DFT results

formula, space group, system, functional, remark, result, experimental value
Pb2CrWO6, Fm-3m, -0.8% uniaxial strain along [110], HSE, -, max. atomic spin moment ms 2.661 μB, -
SrVI4, "P2/m, #10", -, PET-OMat-S+D3(BJ) (machine-learned potential), -, volume per atom 36.9 Å³ per atom, -
In6TaVO8, "Pmm2, #25", -, PBEsol+DMFT, -, long-time d-shell moment in the paramagnet (maximum over sites) 0.017 μB; largest instantaneous d-shell moment m_inst 1.485 μB, -
Pt2Ge, "P6_3/mmc, #194", -, r²SCAN, -, density of states within about 0.2 eV of the Fermi energy 0.440 states/eV per atom, -
Co6TiSi4, "P-6m2, #187", at 8 GPa, LDA, -, density of states within about 0.4 eV of the Fermi energy 0.718 states/eV per atom, -
Ti2FeIr2PdTl2, "P-4m2, #115", -, HSE, -, density of states within about 0.2 eV of the Fermi energy 0.398 states/eV per atom; Voigt–Reuss–Hill shear modulus 77.13 GPa; modulus of elasticity (Hill average) 204.1 GPa; stiffness matrix element C11 263.7 GPa; stiffness matrix element C12 135.4 GPa; stiffness matrix element C13 166.1 GPa, -
MnNiTe, "R3m, #160", -, r²SCAN, doubtful, electron effective mass 0.07 m₀, -
chalcopyrite silver gallium ditelluride, -, "+1% uniaxial strain along [110], other dimensions held", HSE, -, computed bandgap 1.16 eV, "unstrained AgGaTe2 (chalcopyrite, I-42d): band gap 1.31 eV (300 K, direct)"
TaCu, "P4/nmm, #129", -, OFR2, -, volume per atom 14.7 Å³ per atom, -
WFe2Ni, "P4/mmm, #123", +1.6% biaxial strain in the (001) plane, GGA-PBEsol, -, total magnetic moment per atom 0.40 μB per atom, -
corundum-type divanadium trioxide, -, +0.5% biaxial strain in the (11-20) plane, MS-B86bl, -, total magnetic moment per atom 0.80 μB per atom, -
CrIr3Ru2, "Amm2, #38", -0.5% uniaxial strain along [010], vdW-DF-cx, -, density of states within about 0.2 eV of the Fermi energy 0.766 states/eV per atom, -